At the r2SCAN level, Ca$_{6}$AuIn$_{3}$ in P2$_{1}$/m, #11 shows an Au 5d electron count per atom (filled states) of 9.8, an occupied Au 5d band centre relative to E$_{F}$ of -4.67 eV, an In 5s electron count per atom (filled states) of 1.5, an occupied In 5s band centre relative to E$_{F}$ of -5.27 eV, an In 5p electron count per atom (filled states) of 3.2 and an occupied In 5p band centre relative to E$_{F}$ of -1.43 eV.
According to r²SCAN+rVV10, ordered Cs$_{3}$AuI$_{1.5}$Cl$_{0.5}$ in C2/m, #12 has a Cl 3p electron count per atom (filled states) of 5.8 and a chlorine 3p band centre (filled states only, valence band top at zero) of -1.66 eV.
At the r²SCAN+rVV10 level, Au$_{2}$HfTe$_{3}$ in C2/m, #12 shows an Au 5d electron count per atom (filled states) of 9.7, a gold 5d band centre (filled states only, valence band top at zero) of -4.65 eV, a Hf 5d electron count per atom (filled states) of 2.9, a hafnium 5d band centre (filled states only, valence band top at zero) of -3.15 eV, a Te 5s electron count per atom (filled states) of 1.8 and a tellurium 5s band centre (filled states only, valence band top at zero) of -11.69 eV.
At the r²SCAN+rVV10 level, Cs$_{2}$TaCl$_{6}$ in Fm$\bar{3}$m, #225 shows a Cs 5p electron count per atom (filled states) of 6.0, a cesium 5p band centre (filled states only, valence band top at zero) of -8.82 eV, a Ta 5d electron count per atom (filled states) of 3.4, a Cl 3p electron count per atom (filled states) of 5.5 and a chlorine 3p band centre (filled states only, valence band top at zero) of -4.46 eV.